{"formula": "interstitial oxygen close to the interface of SiO2 with the (001) face of silicon (model 3)", "case": "d = 0.1 Å into Si from interface 1, 2-fold Si coordination for q = 0, 2-fold for q = -2", "xc": "HISS", "remark": "one site in one model; one charge is only metastable; its rebonding leaves an atom further out short of a bond; the same calculation in HSE06 missed its lab check", "E(0/-1) − EV, with EV of Si [eV]": 4.25, "E(0/-2) − EV, with EV of Si [eV]": 2.86, "E(-1/-2) − EV, with EV of Si [eV]": 1.46}
{"formula": "oxygen vacancy near the HfSiO4/Si(001) interface", "case": "7.4 Å into a-HfSiO4 from interface 2 (lower Si(001)/a-HfSiO4 interface), site bonded to 1 Hf and 1 Si", "xc": "r2SCAN meta-GGA", "remark": "one site in one model; not converged with the cell's size; a lower structure may be missing; the same calculation in HSE06 missed its lab check", "E(+2/0) − EV, with EV of Si [eV]": 0.03}
{"formula": "interstitial H near the interface of ZrO2/SiO2 on Si(001)", "case": "first SiO2/ZrO2 interface (no. 2), 0.7 Å into the amorphous SiO2, 1 O bonding in the +1 charge state, 1 Zr bonding in the -1 charge state", "xc": "TASK", "remark": "one site in one model; one charge is only metastable; the H stays a proton, with its electrons on the stack's own atoms; its depth differs with its charge; the same calculation in HSE06 missed its lab check", "E(0/-1) − EV, with EV of Si [eV]": -2.11}
{"formula": "single Si vacancy in the near-interface region of Al2O3 on (001)-oriented Si", "case": "0.4 Å into the Si from interface 2, the lower (001) face of Si against Al2O3, at a site bonded to 2 O + 2 Si", "xc": "HISS", "remark": "one site in one model; includes a wider rearrangement of the stack; not converged with the cell's size; the same calculation in HSE06 missed its lab check", "E(0/-1) − EV, with EV of Si [eV]": 0.67, "E(-1/-2) − EV, with EV of Si [eV]": 1.22}
{"formula": "a Si dangling bond (backed by two Si and one O) with As in place of the Si near the interface of HfO2 on Si(001)", "case": "0.5 Å into the Si from interface 1, the upper (001) face of Si against HfO2", "xc": "TASK", "remark": "one site in one model; the same calculation in HSE06 missed its lab check", "E(0/-2) − EV, with EV of Si [eV]": 0.61}
{"formula": "single Si vacancy in the near-interface region of Si3N4 on (111)-oriented Si", "case": "3.7 Å into the Si from interface 1, Si coordination 4", "xc": "r2SCAN meta-GGA", "remark": "one site in one model; one charge is only metastable; the defect moves or rebonds away from this site; the same calculation in HSE06 missed its lab check", "E(+2/+1) − EV, with EV of Si [eV]": -0.16, "E(+2/0) − EV, with EV of Si [eV]": -0.52, "E(+1/0) − EV, with EV of Si [eV]": -0.89, "E(-1/-2) − EV, with EV of Si [eV]": 1.17}
{"formula": "interstitial H atom near the interface of a Si2N2O layer on Si(001)", "case": "d = 0.5 Å into Si from interface 1, 1-fold Si coordination for q = +1, 1-fold for q = -1", "xc": "HSE06 hybrid DFT", "remark": "one site in one model; includes a wider rearrangement of the stack; not converged with the cell's size; this method missed its lab check", "E(+1/-1) − EV, with EV of Si [eV]": 0.77, "EC − Et (+1/-1, Si) [eV]": 0.36, "thermodynamic transition level ε(+1/-1) relative to the valence band maximum of amorphous Si2N2O [eV]": 2.27, "trap level (+1/-1) below EC of a-Si2N2O [eV]": 2.74}
{"formula": "interstitial C atom near the interface of a Si4O5N2 layer on Si(001)", "case": "0.7 Å into the Si from interface 2, bonded to 1 H + 3 Si at charge +2, bonded to 3 Si at charge -2", "xc": "TASK", "remark": "one site in one model; one charge is only metastable; includes a wider rearrangement of the stack; its rebonding leaves an atom further out short of a bond; not converged with the cell's size; the same calculation in HSE06 missed its lab check", "E(-1/-2) − EV, with EV of Si [eV]": 1.30}
{"formula": "O vacancy near the interface of Hf0.5Zr0.5O2/SiO2 on the Si(001) substrate", "case": "bottom Si(001)/a-SiO2 interface #4, 1.0 Å into the a-SiO2, site bonded to 2 Si", "xc": "TASK", "remark": "one site in one model; one charge is only metastable; the same calculation in HSE06 missed its lab check", "E(+1/0) − EV, with EV of Si [eV]": -1.67}